DFT results

amorphous gallium-zinc oxide (1:5 Ga:Zn), Zn atom (bonded to 5 O; 3.25 Å from the defect) at interstitial H (charge -1; as H on metal; nearest metals Zn at 1.7 Å, Zn at 1.8 Å, Zn at 2.9 Å, Zn at 3.0 Å and Ga at 3.1 Å) | r²SCAN (remark: not checked against measurements; a learned potential made the glass; usually not the lowest form at this charge; without the cell's charged background, about 0.2 eV higher per unit of positive charge; with the core hole its sign may differ) | initial-state Zn 1s binding-energy shift (relative to its element's mean in the defect-free film): -0.20 eV | initial-state Zn 1s binding-energy shift (relative to the same atom without the defect): 0.38 eV
amorphous indium-zinc oxide (1:5 In:Zn), Zn atom (bonded to 4 O; 2.32 Å from the defect) at an O vacancy holding two H (charge +2; as one H on metal and a hydroxyl; the missing O was bonded to 4 Zn; nearest metals Zn at 1.7 Å, Zn at 2.0 Å, Zn at 2.2 Å, Zn at 2.6 Å and In at 3.1 Å) | r²SCAN (remark: not checked against measurements; a learned potential made the glass; includes a lasting rearrangement of the glass; without the cell's charged background, about 0.2 eV higher per unit of positive charge; with the core hole its sign may differ) | initial-state Zn 1s binding-energy shift (relative to its element's mean in the defect-free film): 0.08 eV | initial-state Zn 1s binding-energy shift (relative to the same atom without the defect): 0.18 eV
amorphous indium-zinc oxide (1:2 In:Zn), Zn atom (bonded to 5 O; 3.35 Å from the defect) at interstitial H (charge +1; as a hydroxyl; nearest metals Zn at 2.5 Å, Zn at 2.6 Å, Zn at 2.6 Å, Zn at 2.7 Å and Zn at 2.9 Å) | r²SCAN (remark: not checked against measurements; a learned potential made the glass; without the cell's charged background, about 0.2 eV higher per unit of positive charge; with the core hole its sign may differ) | initial-state Zn 1s binding-energy shift (relative to its element's mean in the defect-free film): -0.21 eV | initial-state Zn 1s binding-energy shift (relative to the same atom without the defect): -0.04 eV
amorphous gallium-zinc oxide (1:1 Ga:Zn), Zn atom (bonded to 5 O; to 4 O without the defect; 3.85 Å from the defect) at interstitial H (charge -1; as H on metal; nearest metals Zn at 1.6 Å, Zn at 1.6 Å, Ga at 2.7 Å, Ga at 3.0 Å and Ga at 3.4 Å) | r²SCAN (remark: not checked against measurements; a learned potential made the glass; usually not the lowest form at this charge; includes a lasting rearrangement of the glass; without the cell's charged background, about 0.2 eV higher per unit of positive charge; with the core hole its sign may differ) | initial-state Zn 1s binding-energy shift (relative to its element's mean in the defect-free film): 0.45 eV | initial-state Zn 1s binding-energy shift (relative to the same atom without the defect): 0.32 eV